Crystal & Space group & Functional & Result \\
\hline
Wadsley–Roth Nb$_{12}$WO$_{33}$ & - & r2SCAN & spontaneous polarisation 19.8 μC/cm²; switching barrier upper bound 79.3 meV/atom; polar well depth upper bound 79.3 meV/atom; ideal switching field upper bound 79.3 MV/cm; non-polar reference's energy above the crystal 79.3 meV/atom \\
CaFe$_{2}$F$_{10}$ & Pc & r2SCAN+U & spontaneous polarisation 2.4 μC/cm²; switching barrier upper bound 28.4 meV/atom \\
LaHfF$_{7}$ & P2$_{1}$ & r2SCAN & spontaneous polarisation 0.7 μC/cm²; switching barrier upper bound 1.9 meV/atom; polar well depth upper bound 1.9 meV/atom; non-polar reference's energy above the crystal 1.9 meV/atom \\
ordered W$_{0.5}$Mo$_{0.5}$SeS & P$\bar{3}$m1 & r2SCAN+rVV10 & spontaneous polarisation 0.0 μC/cm² \\
MgCo5(P2O7)4 & P-1 & r2SCAN+U & spontaneous polarisation 0.0 μC/cm² \\
Sr$_{6}$Nb$_{2}$O$_{11}$ & P1 & r2SCAN & spontaneous polarisation 9.4 μC/cm²; switching barrier upper bound 36.9 meV/atom; polar well depth upper bound -0.3 meV/atom; ideal switching field upper bound 167 MV/cm; non-polar reference's energy above the crystal -0.3 meV/atom \\
CaBiO$_{3}$ & P2$_{1}$/c & r2SCAN & spontaneous polarisation 0.0 μC/cm² \\
ZnSe & R3m & r2SCAN & spontaneous polarisation 57.7 μC/cm²; switching barrier upper bound 290 meV/atom; polar well depth upper bound 290 meV/atom; ideal switching field upper bound 74.8 MV/cm; non-polar reference's energy above the crystal 290 meV/atom \\
LaTiVO$_{6}$ & P3 & r2SCAN & spontaneous polarisation 13.8 μC/cm²; switching barrier upper bound 18.3 meV/atom; polar well depth upper bound 18.3 meV/atom; ideal switching field upper bound 25.5 MV/cm; non-polar reference's energy above the crystal 18.3 meV/atom \\
BaFe$_{2}$O$_{4}$ & Cmc2$_{1}$ & r2SCAN+U & spontaneous polarisation 81.0 μC/cm²; switching barrier upper bound 104 meV/atom; polar well depth upper bound 104 meV/atom; ideal switching field upper bound 50.2 MV/cm; non-polar reference's energy above the crystal 104 meV/atom \\
Sr$_{3}$Sc$_{4}$O$_{9}$ & R3 & r2SCAN & spontaneous polarisation 6.8 μC/cm²; switching barrier upper bound 0.1 meV/atom; polar well depth upper bound 0.1 meV/atom; non-polar reference's energy above the crystal 0.1 meV/atom \\
NiCr$_{2}$TiO$_{6}$ & R3 & r2SCAN+U & spontaneous polarisation 92.4 μC/cm²; switching barrier upper bound 237 meV/atom; ideal switching field upper bound 64.8 MV/cm; non-polar reference's energy above the crystal 237 meV/atom \\